First-principles data

r²SCAN run on amorphous phase of In-Ga-Zn-O with 1:4:1 cation stoichiometry, In atom (bonded to 6 O; 2.52 Å from the defect) at interstitial H (charge -1; as a hydroxyl; nearest metals Zn at 2.3 Å, Ga at 2.3 Å, In at 2.5 Å, Ga at 2.8 Å and Ga at 3.0 Å) (remark: such values missed their lab check, which had only other elements; a learned potential made the glass; metals trap two of the electrons, and in HSE06 such forms are almost never as stable as charge +1) finished: ¹¹⁵In quadrupolar coupling constant C_Q = 189 MHz, EFG asymmetry parameter η = 0.33
binary-encounter-Bethe (BEB) theory on G0W0 levels//ωB97X-D3(BJ) run on gaseous MgCp2(OH2), name: aquabis(cyclopentadienyl)magnesium (remark: not checked against measurements) finished: total electron impact ionisation cross-section at 50 eV = 29.4 Å², total electron impact ionisation cross-section at 70 eV = 30.5 Å², total electron impact ionisation cross-section at 100 eV = 29.3 Å², total electron impact ionisation cross-section at 200 eV = 22.8 Å², total electron impact ionisation cross-section at 500 eV = 13.2 Å², total electron impact ionisation cross-section at 1000 eV = 7.99 Å²
r²SCAN on HSE06 geometries run on zirconium(IV) silicate (I4_1/amd, no. 141), point defect Al_{Si}, charge +1, spin 1, about C2 symmetry, nucleus: Si with 4 O at 1.62 to 1.63 Å, 3.28 Å from the atom with the most spin, mean of 2 alike (remark: a lower, rearranged state exists; the isotropic part lacks core polarization) finished: ²⁹Si isotropic hyperfine coupling constant = 3.07 MHz, anisotropic HF interaction constant b for ²⁹Si (defined by A∥ = a + 2b) = -0.16 MHz
DD-PBE0 on HSE06 geometries run on monoclinic hafnium(IV) oxide, nearest-neighbor La_{Hf}–In_{Hf} pair, charge -1, spin 1/2, about C1 symmetry, nucleus: In with 6 O at 2.08 to 2.26 Å, part of the defect, 2.69 Å from the atom with the most spin (remark: this charge is never the stable one) finished: quadrupolar coupling constant CQ of ¹¹⁵In = -83.6 MHz, Voronoi atomic spin population ρ = -0.005 electrons
PBEsol run on a-SiO2 with 4.1 surface OH sites per nm², band of the antisymmetric Si-Cl stretch of Cl bonded to Si (one mode per cell) at the reacting site before the step O-H* + O-Si(nPr)Cl2* → (O)2Si(nPr)Cl* + HCl (earlier: Si(nPr)Cl3 binds at O-H and loses Cl as HCl), 1.5 nm² cell (remark: such values missed their lab check in r2SCAN+rVV10; one small patch, and a learned potential made the glass) finished: vibrational frequency in the harmonic approximation = 568 cm⁻¹
PBEsol on rescaled r²SCAN geometries run on copper (Fm-3m, no. 225), Co-Mn pair (Co on Cu's site and Mn on Cu's site), 108-site supercell, 3.57 Å apart, on lattice sites 3.57 Å apart, sharing 4 host neighbours, parallel moments (remark: the same calculation in r2SCAN missed its lab check on indium's pairs in Cu and Ag) finished: pair binding energy (positive when binding is favorable) = 0.033 eV
HSE06 on r²SCAN geometries run on amorphous In-Zn-O with In:Zn = 1:2, O atom (bonded to 4 Zn; 2.85 Å from the defect) at an O vacancy with one H 2.5 Å away (charge -1; as H on metal; the missing O was bonded to 1 In and 3 Zn; the metals nearest to the vacant site are In at 1.6 Å, Zn at 1.8 Å, Zn at 1.8 Å, Zn at 2.1 Å and In at 3.4 Å) (remark: such values missed their lab check; a learned potential made the glass; it may ionize in a larger cell; metals trap two of the electrons, and in HSE06 such forms are almost never as stable as charge +1; the sign means little, as η is near 1) finished: oxygen-17 quadrupolar coupling C_Q = 1.25 MHz
one-shot HSE06 on r²SCAN+rVV10 orbitals and geometries run on free-standing (100)-cut slab of CaF₂-type CeO2 (Fm-3m) containing 6 cation planes, at +2% biaxial strain, bare (remark: not checked against measurements; one-shot gaps come out too wide in this compound; the k-mesh can miss a band edge) finished: E_vac − E_CBM averaged over both faces = 3.60 eV, calculated VBM–CBM gap (counting any surface states) = 4.06 eV
HSE06+D3(BJ) run on Mo vacancy near the interface of h-BN on monolayer MoS2, 3.1 Å into the monolayer MoS2 from interface 2, at a site bonded to 6 S (remark: one site in one model; one charge is only metastable; includes a wider rearrangement of the stack; the carrier is trapped on other atoms nearby; not converged with the cell's size; a broken-symmetry spin state; this method missed its lab check) finished: total mass-weighted displacement, +2/+1 = 3.1 amu^½ Å
r²SCAN run on Al segregated at the Σ7 (321)[-111] symmetric tilt grain boundary in fcc Ir, substituting for Ir 2.0 Å from the boundary plane, one solute atom per 0.83 nm² (remark: this method missed its lab check) finished: ΔE_seg (bulk Ir substitutional reference, negative = exothermic segregation) = 0.02 eV
LAK on r²SCAN geometries run on amorphous Ga-Zn-O with Ga:Zn = 1:2, O atom (bonded to 2 Ga and 2 Zn; to 1 Ga and 2 Zn without the defect; 2.50 Å from the defect) at an O vacancy (charge 0; the missing O was bonded to 2 Ga and 1 Zn; nearest metals Zn at 1.5 Å, Ga at 1.9 Å, Ga at 2.4 Å, Zn at 3.2 Å and Zn at 3.4 Å) (remark: such values missed their lab check; a learned potential made the glass) finished: oxygen-17 quadrupolar coupling C_Q = -3.77 MHz
r²SCAN run on A-lanthanum sesquioxide, nearest-neighbor F_{O}–Al_{La} pair, charge +1, on the O site with 6 La at 2.73 Å finished: mean Bader charge per atom for 2 O atoms lying 1.8 Å from the defect center = -1.52 e, mean Bader charge per atom for 2 La atoms lying 2.9 Å from the defect center = 2.12 e, Q_O (Bader, single atom at r = 3.2 Å from the defect centre) = -1.52 e, Q_O (Bader, single atom at r = 3.3 Å from the defect centre) = -1.49 e, mean Bader charge per atom for 2 La atoms lying 3.3 Å from the defect center = 2.11 e, Q_O (Bader, single atom at r = 3.4 Å from the defect centre) = -1.36 e
r²SCAN run on titanium(IV) carbide (Fm-3m, no. 225), indium diffusion by exchange with a vacancy, on C's site, paired with a vacancy of C finished: magnetic moment of In in the lowest-energy state = 0 μB, relaxation volume in the lowest-energy state = 18.4 Å³, minimum In-Ti distance in the ground state = 2.46 Å, minimum In-C distance in the ground state = 3.04 Å
transition-state theory with Eckart tunneling on ωB97M-V//ωB97X-D3(BJ) run on reaction SiH2I2(g) + SiHCl3(g) → SiH2ISiCl3(g) + HI(g) (remark: not checked against measurements) finished: log10 of the ratio of reaction rate to collision rate at 100 °C in the high-pressure limit = -38.6, log10 of the ratio of reaction rate to collision rate at 200 °C in the high-pressure limit = -31.6, log10 of the ratio of reaction rate to collision rate at 300 °C in the high-pressure limit = -27.1, log10 of the ratio of reaction rate to collision rate at 400 °C in the high-pressure limit = -23.8
r²SCAN+rVV10 run on amorphous Ta2O5 surface with OH at an areal density of 4.7 nm⁻², surface O atom (bonded to Ta, and to Hf of the adsorbate; 1.0 Å below the adsorbate-free surface's top heavy atom) beside the adsorbed product of the step O-H* + O-Hf(NMe2)3* → (O)2Hf(NMe2)2* + HNMe2 (earlier: Hf(NMe2)4 binds at O-H and loses NMe2 as HNMe2), coverage 0.79 per nm² (remark: one small patch, and a learned potential made the glass; the surface is metastable, as it has a lower form; the product may have lower forms) finished: d_O-Ta = 1.91 Å, O(surface)-Hf(adsorbate) bond distance = 1.99 Å
r²SCAN run on aluminium antimonide (F-43m, no. 216), recoiling Al atom, bonded to 4 Sb, 144-atom cell at 0 K, kicked along [1 1 0.17], 28° from pointing at a bonded neighbour, on a line that passes 0.5 Å from the Al atom 4.3 Å ahead, one trajectory after a recoil of 15.7 eV (remark: not checked against measurements) finished: trajectory maximum of E_pot − E_pot(perfect crystal) = 13.29 eV